According to r2SCAN, TiAg₃F₇ (space group R3m) has a median photon energy of the optical transitions of 7.774 eV.

According to HSE06+BSE, CsKGe2P2 (space group P3m1) has a median photon energy of the optical transitions of 3.692 eV.

At the PBEsol level, W3MoO12 (space group I4mm) shows a median photon energy of the optical transitions of 4.039 eV.

At the TASK level, N (space group Immm) (under 3 GPa) shows a median photon energy of the optical transitions of 12.36 eV.

At the r2SCAN level, GaIn₄B₂P₇ (space group Imm2) ((010)-plane biaxial strain: +1%) shows a median photon energy of the optical transitions of 4.407 eV, an energy difference ΔE with respect to the unstrained lattice of 1.848 meV/atom and a mean in-plane stress σ∥ (positive = tensile) of 1.517 GPa.

According to TASK, ZrPbO₃ (space group Amm2) has a median photon energy of the optical transitions of 8.077 eV.

At the optPBE-vdW level, LuCl₃ (space group Pmmn) shows a median photon energy of the optical transitions of 8.463 eV.

At the BEEF-vdW level, NiBaCl₆ (space group R3̄m) (under 1 GPa) shows a median photon energy of the optical transitions of 1.281 eV.

At the r2SCAN level, La₃O₄At (space group P4/mmm) shows a median photon energy of the optical transitions of 7.545 eV.

According to r2SCAN, Ba4O2TeSe (space group Amm2) (on the lattice of Sr4O2TeSe) has a median photon energy of the optical transitions of 6.430 eV.

At the r2SCAN level, TaSrNO₂ (space group Pmc2₁) (+2% strain along [010], no Poisson relaxation) shows a median photon energy of the optical transitions of 6.468 eV, an energy difference ΔE with respect to the unstrained lattice of 4.257 meV/atom and a uniaxial stress σ (positive in tension) of 5.233 GPa.

According to r2SCAN, Cs₆OS₂ (space group P3̄m1) (under 0.5 GPa) has a median photon energy of the optical transitions of 6.309 eV.